Simulation summary

* Cu2NiGe (Pmmn), (100) surface, no spin: r²SCAN work function 4.8 eV
* Co3NiPd2 (Pm): r²SCAN formation energy 0.0 eV per atom
* Ti5Ta2N8 (P-1, no. 2): GGA-PBEsol formation energy -1.7 eV per atom
* NaBiSe2 (C2/c, no. 15): r²SCAN+rVV10 volume 26 Å³ per atom